Simulation summary

Q: What does HSE06+D3(BJ) give for ZnN$_6$ (P2$_1$/c, #14) (-0.75% uniaxial strain along [010])?
A: The calculated minimum direct band gap is 5.392 eV.